{"formula": "α-quartz SiO2", "case": "Bi at the Si position (Bi_Si), in its lowest form at each charge", "xc": "DD-r2SCAN", "remark": "not checked against measurements", "transition level ε(+1/0) measured from the VBM [eV]": 3.82, "rate of change with pressure of ET − EV for the (+1/0) level [meV/GPa]": 101, "∂(E_CBM − ε(+1/0))/∂P [meV/GPa]": 28}
{"formula": "InGaZnO4", "sg": "P2/m", "case": "Se on O's site, with its cations ordered, on the O site with 1 Ga + 3 In neighbours at a mean 2.15 Å, net spin 0 μB at charge +6 and 1 μB at charge +5, in a metastable form at charge +6", "xc": "DD-r2SCAN", "remark": "it has rearranged away from the named sites; the same atoms are lower as another defect; one charge is never the lowest (negative U); an unsure charge correction", "transition level ε(+6/+5) measured from the VBM [eV]": 1.60, "transition level ε(+6/+5) measured down from the CBM [eV]": 2.48}
{"formula": "monoclinic HfO2", "sg": "P21/c", "case": "H-N pair (H_i–N_O), on the O site with 4 Hf neighbours at a mean 2.20 Å, net spin 1 μB at charge -1 and 0 μB at charge -2, in a metastable form at charge -1", "xc": "HISS", "remark": "one charge is never the lowest (negative U); the pair isn't bound at some charges; this method missed its lab check", "transition level ε(−1/−2) measured from the VBM [eV]": 3.44, "transition level ε(−1/−2) measured down from the CBM [eV]": 3.14}
{"formula": "monoclinic ZrO2", "case": "Re at the Zr position (Re_Zr), net spin 1 μB at charge -2 and 0 μB at charge -3", "xc": "DD-r2SCAN", "remark": "one charge is never the lowest (negative U); the spin is unsure", "transition level ε(−2/−3) measured from the VBM [eV]": 5.26, "transition level ε(−2/−3) measured down from the CBM [eV]": 0.75}
{"formula": "4H-SiC", "case": "B interstitial defect (B_i), net spin 1 μB at charge 0 and 0 μB at charge -1", "xc": "HISS", "remark": "one charge is never the lowest (negative U); this method missed its lab check", "transition level ε(0/−1) measured from the VBM [eV]": 2.65, "transition level ε(0/−1) measured down from the CBM [eV]": 1.03}
{"formula": "diamond cubic Si", "sg": "Fd-3m", "case": "Zn on Si's site next to interstitial O, in its lowest form at each charge", "xc": "r2SCAN meta-GGA", "transition level ε(0/−1) measured from the VBM [eV]": 0.60, "rate of change with pressure of ET − EV for the (0/-1) level [meV/GPa]": 38, "∂(E_CBM − ε(0/-1))/∂P [meV/GPa]": -55}
{"formula": "rhombohedral BaTiO3", "case": "Al at the Ti position (Al_Ti)", "xc": "DD-RSH-CAM", "remark": "this method missed its lab check", "transition level ε(+1/−1) measured from the VBM [eV]": 1.67, "transition level ε(+1/−1) measured down from the CBM [eV]": 3.63}
{"formula": "Zr adatom on free-standing monolayer 2H-MoS2", "xc": "r2SCAN+rVV10+SOC", "remark": "the same atoms are lower as another defect; such values missed their lab check", "transition level ε(+1/0) measured from the VBM [eV]": 0.99, "transition level ε(+1/0) measured down from the CBM [eV]": 0.74, "(+1/0) charge transition level relative to the vacuum level [eV]": -5.13, "transition level ε(0/−1) measured from the VBM [eV]": 2.04, "transition level ε(0/−1) measured down from the CBM [eV]": -0.31, "(0/-1) charge transition level relative to the vacuum level [eV]": -4.08}
{"formula": "Cl adatom on free-standing monolayer h-BN", "xc": "dielectric-dependent range-separated hybrid r2SCAN", "remark": "such values missed their lab check", "transition level ε(+1/0) measured from the VBM [eV]": 0.85, "(+1/0) charge transition level relative to the vacuum level [eV]": -6.99, "transition level ε(0/−1) measured from the VBM [eV]": 3.43, "(0/-1) charge transition level relative to the vacuum level [eV]": -4.41}
{"formula": "B3 AlP", "case": "C interstitial defect (C_i)", "xc": "G₀W₀@r2SCAN + r2SCAN relaxation energies", "remark": "a lower state may be missing; a charge may not be stable; not converged with the cell's size; not checked against measurements", "transition level ε(+2/+1) measured from the VBM [eV]": 0.44, "transition level ε(−1/−2) measured from the VBM [eV]": 2.46}
{"formula": "B-Nb2O5", "sg": "C2/c", "case": "As at the Nb position (As_Nb)", "xc": "HSE06 hybrid DFT", "remark": "the carriers may be the host's own; a charge may not be stable; the host's gap is unsure", "transition level ε(+4/0) measured from the VBM [eV]": 1.17, "transition level ε(+4/0) measured down from the CBM [eV]": 3.00}
{"formula": "A-type La2O3", "case": "missing O atom (v_O), on the O site with 4 La neighbours at a mean 2.39 Å, net spin 0 μB at charge +2 and 1 μB at charge +1, in a metastable form at charge +1", "xc": "DD-r2SCAN", "transition level ε(+2/+1) measured from the VBM [eV]": 4.17, "transition level ε(+2/+1) measured down from the CBM [eV]": 1.86}
{"formula": "Ge", "case": "Co on a lattice site (Co_Ge), net spin 0 μB at charge +1 and 1 μB at charge 0", "measured": "Ge (Fd-3m): defect level above the valence band = 0.09 eV (for Co, donor, D+), defect level below the conduction band = 0.58 eV (for Co, 300 K, donor)", "xc": "r2SCAN meta-GGA", "remark": "may be a broken-symmetry spin state; one charge would lose its carrier to a band; this level is far from its measurements; this method missed its lab check", "transition level ε(+1/0) measured from the VBM [eV]": -0.27, "transition level ε(+1/0) measured down from the CBM [eV]": 0.71}
{"formula": "a vacancy of S beside a vacancy of S in the same plane in free-standing monolayer 1T-SnS2", "xc": "r2SCAN+rVV10", "remark": "such values missed their lab check", "transition level ε(+2/+1) measured from the VBM [eV]": 0.83, "transition level ε(+2/+1) measured down from the CBM [eV]": 1.12, "(+2/+1) charge transition level relative to the vacuum level [eV]": -6.28, "transition level ε(−1/−2) measured from the VBM [eV]": 2.54, "transition level ε(−1/−2) measured down from the CBM [eV]": -0.59, "(-1/-2) charge transition level relative to the vacuum level [eV]": -4.57}
{"formula": "substitutional Ta on the Mo site in freestanding 2H-MoSe2 monolayer", "xc": "dielectric-dependent range-separated hybrid r2SCAN", "remark": "depends on the cell's size; a charge is only barely stable; such values missed their lab check", "transition level ε(+1/0) measured from the VBM [eV]": 0.07, "transition level ε(+1/0) measured down from the CBM [eV]": 2.37, "(+1/0) charge transition level relative to the vacuum level [eV]": -5.92}
{"formula": "added Cu atom in hydrogenated amorphous silicon carbide with 42% H (SiC:H)", "case": "mean over cells' lowest sites", "xc": "r2SCAN+rVV10 on r2SCAN geometries", "remark": "not checked against measurements; the glass is a bond-switching model", "transition level ε(+1/0) measured from the VBM [eV]": 0.96, "transition level ε(0/−1) measured from the VBM [eV]": 1.46}